{"compound": "TaMo₂N₃", "space_group": "Amm2, no. 38", "system": "on the lattice of TaNb2N3", "method": "GGA-PBEsol", "DOS within ~0.2 eV of E_F [states/eV per atom]": 0.538, "direction-averaged Drude plasma frequency [eV]": 5.023, "direction-averaged ρλ [10⁻¹⁶ Ω m²]": 8.888}
{"compound": "InB₂AlSb₄", "space_group": "R3m, no. 160", "method": "AM05", "DOS within ~0.2 eV of E_F [states/eV per atom]": 0.151}
{"compound": "WMo₂", "space_group": "Cmme, no. 67", "system": "on the lattice of NbMo2", "method": "r²SCAN", "DOS within ~0.2 eV of E_F [states/eV per atom]": 0.534, "direction-averaged Drude plasma frequency [eV]": 7.392, "direction-averaged ρλ [10⁻¹⁶ Ω m²]": 7.922}
{"compound": "Pd₅In₂Cu", "space_group": "I4/mmm, no. 139", "method": "r2SCAN+SOC", "remark": "doubtful", "DOS within ~0.2 eV of E_F [states/eV per atom]": 0.363}
{"compound": "hexagonal VSi₂", "system": "+1.2% uniaxial strain along [11-20]", "method": "OFR2", "DOS within ~0.2 eV of E_F [states/eV per atom]": 0.559, "strain energy per atom [meV/atom]": 1.840, "tension-positive uniaxial stress [GPa]": 4.291}
{"compound": "PtAg3", "space_group": "Pm-3m", "system": "+2% uniaxial strain along [001], other dimensions held", "method": "r²SCAN", "DOS within ~0.2 eV of E_F [states/eV per atom]": 0.285, "average Fermi velocity [10⁵ m/s]": 9.975, "strain energy per atom [meV/atom]": 3.433, "tension-positive uniaxial stress [GPa]": 3.211}
{"compound": "Sr₂PdZnN", "space_group": "P4/mmm, no. 123", "method": "r²SCAN", "DOS within ~0.2 eV of E_F [states/eV per atom]": 0.348, "direction-averaged Drude plasma frequency [eV]": 3.938, "in-plane Drude plasma frequency [eV]": 3.530, "intraband plasma frequency ω_p (E ∥ c) [eV]": 4.647, "direction-averaged ρλ [10⁻¹⁶ Ω m²]": 19.89, "basal-plane ρλ [10⁻¹⁶ Ω m²]": 24.34}
{"compound": "HgZnPb2As4", "space_group": "I-4", "method": "rSCAN", "DOS within ~0.2 eV of E_F [states/eV per atom]": 0.071}
{"compound": "PbGe2Si5", "space_group": "P3m1", "method": "r²SCAN", "DOS within ~0.2 eV of E_F [states/eV per atom]": 0.180}
{"compound": "PtCoO2", "space_group": "R-3m", "system": "+2.4% biaxial strain in the (0001) plane", "method": "HSE", "DOS within ~0.2 eV of E_F [states/eV per atom]": 0.060, "strain energy per atom [meV/atom]": 17.55, "mean in-plane stress (negative in compression) [GPa]": 10.91}
{"compound": "Mn₂FeNi", "space_group": "Pmm2, no. 25", "method": "GGA-PBEsol", "DOS within ~0.2 eV of E_F [states/eV per atom]": 1.157, "average Fermi velocity [10⁵ m/s]": 2.195, "shear modulus (VRH average) [GPa]": 152.3, "isotropic Young's modulus in the Voigt–Reuss–Hill (VRH) scheme [GPa]": 390.6, "ν (Hill average)": 0.282, "aggregate compressional wave velocity V_P [km/s]": 7.397}
{"compound": "Ti₂InN", "space_group": "R3m, no. 160", "method": "HSE", "DOS within ~0.2 eV of E_F [states/eV per atom]": 0.415, "average Fermi velocity [10⁵ m/s]": 3.835}